DFT results

* Ge₃Na₂P₃ (space group C2/m): r²SCAN mean phonon frequency (Na) 127 cm-1, mean phonon frequency (Ge) 179 cm-1, mean phonon frequency (P) 274 cm-1
* BiFeO₆Sb (space group P312): r²SCAN+U mean phonon frequency 333 cm-1, Debye temperature of the mean phonon frequency 638 K, widest phonon gap 16 cm-1, zero point energy 61.9 meV/atom, isochoric specific heat at 298 K 0.367 J/(g K)
* AgCl₆Ir (space group C2): r²SCAN+rVV10 mean phonon frequency 177 cm-1, Debye temperature of the mean phonon frequency 340 K, widest phonon gap 32 cm-1, zero point energy 33.0 meV/atom, isochoric specific heat at 298 K 0.361 J/(g K)
* C₃Cs₂O₉Sr₂ (space group I2₁3): r²SCAN mean phonon frequency (Cs) 71 cm-1, mean phonon frequency (Sr) 128 cm-1, mean phonon frequency (C) 1004 cm-1, mean phonon frequency (O) 464 cm-1
* La₂O₅Pd₂ (space group P4₂/m): r²SCAN mean phonon frequency (La) 136 cm-1, mean phonon frequency (Pd) 197 cm-1, mean phonon frequency (O) 412 cm-1
* BaFe₂O₈P₂ (space group P1): r²SCAN+U mean phonon frequency (Ba) 83 cm-1, mean phonon frequency (Fe) 199 cm-1, mean phonon frequency (P) 636 cm-1, mean phonon frequency (O) 497 cm-1
* GaO₃Rb₃ (space group C2/m): r²SCAN mean phonon frequency (Rb) 89 cm-1, mean phonon frequency (Ga) 237 cm-1, mean phonon frequency (O) 347 cm-1
* In2Se2S (space group I41md): r²SCAN+rVV10 mean phonon frequency (In) 123 cm-1, mean phonon frequency (Se) 146 cm-1, mean phonon frequency (S) 205 cm-1
* ordered BeGeAs₁.₅P₀.₅ (space group C2): r²SCAN mean phonon frequency (Be) 493 cm-1, mean phonon frequency (Ge) 201 cm-1, mean phonon frequency (As) 186 cm-1, mean phonon frequency (P) 309 cm-1
* LaCuO3 (space group Ama2): r²SCAN mean phonon frequency (La) 137 cm-1, mean phonon frequency (Cu) 276 cm-1, mean phonon frequency (O) 412 cm-1
* C₄H₆ClN₃Zn (space group P2₁/c): r²SCAN+rVV10 mean phonon frequency (Zn) 185 cm-1, mean phonon frequency (C) 852 cm-1, mean phonon frequency (N) 755 cm-1, mean phonon frequency (H) 1621 cm-1, mean phonon frequency (Cl) 153 cm-1
* CdS (space group P63mc): r²SCAN+rVV10 mean phonon frequency (Cd) 100 cm-1, mean phonon frequency (S) 249 cm-1